Calculations on PF adsorbed on Si-terminated tetragonal MoSi2(112) with rev-vdW-DF2 yield a net Bader charge of the adsorbate of -0.84 e, a ΔΦ upon adsorption (1 adsorbate per 1.24 nm²) of 0.21 eV and a highest harmonic wavenumber of the adsorbate of 660 1/cm.

Calculations on thermal ALD of rhodium on Rh(111) with [RhCl(PF3)2]2 as the precursor and B2H6 as the co-reactant (doses: 10 Pa for 2 s then 100 Pa for 10 s, with 5 s purges) with a mean-field microkinetic model on optB88-vdW//rev-vdW-DF2 (worse than guessing on published processes) (remark: this model missed its lab check; saturation is unsure, as dense layers rebuild the surface; self-limited growth) yield a net growth per cycle (GPC) of Rh at 100 °C of 3.4 atoms/nm².

With HSE06 ΔSCF on r²SCAN+rVV10 geometries, we obtain for an N atom (in C4H12NSi; bonded to H, C and Si; accepting an H bond from N) of the adsorbed product of the step N-H* + SiH2(NHtBu)2 → N-SiH2(NHtBu)* + tBuNH2 on β-Si3N4(0001) with 6.0 NH2 and 6.0 NH per nm² (coverage 0.67 per nm²) (remark: not checked against measurements; the product may have lower forms) a core-level N 1s binding-energy shift (relative to N bonded to H, C and Si in gaseous SiH2(NHtBu)2) of -1.12 eV.

Calculations on the gas-phase ion-pair formation e⁻ + YCl2(NEtMe) → YCl(NEtMe)⁺ (rearranged) + Cl⁻ + e⁻ with ωB97M-V//ωB97X-D3(BJ) (remark: not checked against measurements) yield a thermochemical reaction threshold ΔE(0 K) of 7.36 eV.

With ωB97M-V//r²SCAN+rVV10 with a CCSD(T) cluster correction, we obtain for the reaction Cl* + Si2H6 → H* + SiH2(SiH3)Cl on Si0.5Ge0.5(100)-(2×1), with one Cl on each dimer atom (1.22 nm² cell) (remark: not checked against measurements; one random arrangement of the alloy) a reaction energy to the adsorbed products, relative to the separated reactants of -0.36 eV, a net reaction energy with reactants and products at infinite separation of -0.03 eV and an E_des of the gaseous product of 0.33 eV.

With rev-vdW-DF2, we obtain for the reaction HCHO* → CH2* + O* on Si-terminated NiSi2(111) a carbon-oxygen distance in the activated complex (bond being broken) of 2.17 Å, a transition-state imaginary-mode wavenumber with immobile slab atoms, sign dropped of 299 1/cm, a net charge on the adsorbate at the saddle point (Bader partitioning) of -1.79 e and a ΔE_ZPE‡ for the forward reaction of -0.09 eV.

With r²SCAN, we obtain for the platinum interstitial (Pt_i) in α-aluminum oxide (R-3c) (global-minimum configuration found for each charge state) (remark: the supercell may bias an open shell's anisotropy; not checked against measurements) a strain derivative of the defect formation energy, dE_f/dε, for biaxial tension in the (001) plane, q = +1, E_F at the VBM of -411 meV/%, a rate of change of the formation energy with uniaxial-stress tensile strain along [100], q = +1, Fermi energy at the valence band edge, lowest value over orientations of -153 meV/% and an upper limit over orientations of the formation energy vs. tensile strain slope, uniaxial stress along [100], charge +1, Fermi energy at the valence band edge of -136 meV/%.

With r²SCAN on HSE06 geometries, we obtain for Cu on Zn's site next to a vacancy of Zn in wurtzite ZnO (P63mc) (charge 0, spin 3/2, about C1 symmetry, nucleus: Cu with 4 O at 1.82 to 1.94 Å, part of the defect and with the most spin) (remark: transition-metal guests' couplings missed their lab check; another electronic state than HSE06's; sensitive to the k-mesh; rough, as it's sensitive to the k-mesh; the orbital term is left out, and may be large) a ⁶³Cu anisotropic HFCC T with A∥ = A_iso + 2T of -19.0 MHz.

Calculations on the reaction Al(Me-amd)* → Al* + Me-amd* on Ru(0001) (Me-amd: N,N'-dimethylacetamidinate) with rev-vdW-DF2 yield an aluminum-nitrogen distance in the activated complex (bond being broken) of 2.67 Å, a transition-state imaginary-mode wavenumber with immobile slab atoms, sign dropped of 137 1/cm, a net charge on the adsorbate at the saddle point (Bader partitioning) of 0.57 e and a ΔE_ZPE‡ for the forward reaction of 0.00 eV.

Calculations on the reaction of [In(H2O)6]³⁺ with C3H3NS in water to yield [In(C3H3NS)(H2O)5]³⁺ and H2O (ligand, in any protonation state: thiazole) with PBE0-D3(BJ)/SMD//B3LYP-D4 with no outer waters (remark: the same calculation in ωB97M-V/SMD missed its lab check; the method's mean absolute error on like measurements is 8.8 log units) yield a log₁₀ K_bind (25 °C) of 2.5.

Calculations on gaseous La(SH)2 (name: bis(sulfanyl)lanthanum) with B2GP-PLYP-D3(BJ)//ωB97X-D3(BJ) (remark: not checked against measurements; a ground state's spin is unsure) yield an adiabatic electron affinity (AEA) of 1.28 eV and a vertical electron detachment energy of the anion of 1.33 eV.

With PBE0-D3(BJ)/SMD//B3LYP-D4, we obtain for the cleavage of the Si-Cl bond in SiCl2(OH)-Cl by aqueous F⁻ (3 additional explicit water molecules, 1 M etchant, associative pathway, not the lowest path found) (remark: this method missed its lab check) a maximum Gibbs energy rise from the reactants or any minimum to a later transition state at 25 °C of 51.2 kJ/mol.

With r²SCAN, we obtain for an O atom (bonded to 3 Ga; 3.40 Å from the defect) at interstitial H (charge -1; as H on metal; nearest metals Ga at 1.6 Å, In at 2.2 Å, Ga at 3.0 Å, Zn at 3.0 Å and Ga at 3.3 Å) in amorphous oxide with a metal composition of In:Ga:Zn = 2:3:1 (remark: such values missed their lab check; a learned potential made the glass; usually not the lowest form at this charge; includes a lasting rearrangement of the glass) a C_Q(¹⁷O) of 5.63 MHz and an EFG tensor asymmetry of 0.21.

Calculations on the yttrium self-interstitial (Y_i) in YSi (yttrium monosilicide) (Cmcm) (most favourable hollow-site position identified, excluding dumbbell configurations) with r²SCAN + dilute-defect thermodynamics with r²SCAN vibrations (remark: not checked against measurements; uses lower magnetic states in which it wasn't relaxed) yield a log₁₀ of the thermal-equilibrium defect concentration per lattice site at 400 °C at exact stoichiometry of -47.2, a base-10 logarithm of the equilibrium number of defects per lattice site at 400 °C in off-stoichiometric material with 0.2 at.% excess silicon of -55.2 and a base-10 logarithm of the equilibrium number of defects per lattice site at 400 °C in off-stoichiometric material with 0.2 at.% excess yttrium of -34.7.

With optB88-vdW//rev-vdW-DF2, we obtain for the reaction CH3Cl* → CH3* + Cl* on Ru/Si-terminated CsCl-type RuSi(110) (remark: not checked against measurements) a ΔE of reaction with adsorbates at infinite separation of -0.50 eV.

With r²SCAN, we obtain for glide by [0001] on the (01-10) slip plane of TiSi2 (titanium disilicide) (P6222) (interplanar spacing 0.66 Å at the slip plane) (remark: not checked against measurements) an unstable SFE with out-of-plane relaxation only of 2570 mJ/m², a position of the unstable stacking fault as a fraction of the slip vector (normal relaxation only) of 0.28 and a τ_max (relaxed only along the normal) of 28.39 GPa.